Crystal & Space group & Theory & Result \\
\hline
LuInB2O6 & R-3 & DFT-LDA & transverse acoustic velocity v$_T$ in polycrystalline form 3.365 km s⁻¹; Debye temperature from elastic wave velocities 512.0 K \\
Ba2ZrNbO6 & Fm-3m & SevenNet-0 (machine-learned potential) & bulk modulus B$_0$ 149 GPa \\
ordered In$_{0.2}$Al$_{0.8}$P$_{0.6}$As$_{0.4}$ & I$\bar{4}$m2 & HSE06 hybrid DFT & bulk modulus B$_0$ 81 GPa \\
ordered LaAl$_{0.75}$Ga$_{0.25}$ & Cm & r2SCAN meta-GGA & mean density of states in a window of roughly ±0.4 eV centred on E$_F$ 0.975 states/eV per atom; frequency of the highest optical mode at Γ in the computed cell 314.3 cm⁻¹ \\
Bi$_2$SbSc$_3$ & P$\bar{3}$m1 & OFR2 & mean density of states in a window of roughly ±0.2 eV centred on E$_F$ 0.169 states/eV per atom \\
Fe$_2$GaZr & Fm$\bar{3}$m & MS2 & total magnetic moment per atom 0.2 μB/atom \\
CsLiSeO4 & F-43m & DFT (PBEsol) & V/N 19 Å3/atom \\
CaInAlTe4 & P4/nbm & r2SCANh+SOC & calculated minimum direct band gap 1.587 eV \\